Calculated properties

ordered Sn0.5Si0.5O2 (Cmmm, orthorhombic) by HSE -> calculated band gap 4.01 eV
NaLiMg2F6 (Amm2, orthorhombic), -2% biaxial strain in the (100) plane by r²SCAN -> calculated smallest direct gap 8.442 eV
InGa2Al2As5 (Cm, monoclinic), -1% uniaxial strain along [010] by GGA-PBE -> longest distance from As to its first shell of neighbours 2.658 Å, mean transverse strain 0.239 %
L12 Pd3Sn by revPBE -> formation energy -0.48 eV/atom
delafossite silver chromium dioxide (R-3m, rhombohedral) by r²SCAN -> largest spin moment on one atom 2.888 μB
Cd8Se5Te3 (P3m1), -3% biaxial strain in the (0001) plane by GGA-PBEsol -> strain normal to the (0001) plane 2.762 %
Ga2AlAs2Sb (P3m1) by LDA -> shear modulus (Hill average) 38.37 GPa, Young's modulus (Hill average) 96.40 GPa, elastic constant C11 123.0 GPa, elastic constant C12 43.03 GPa, elastic constant C13 32.05 GPa, elastic constant C33 133.2 GPa
In2GaAsSb2 (Pm, monoclinic) by GGA-PBE -> formation energy -0.15 eV/atom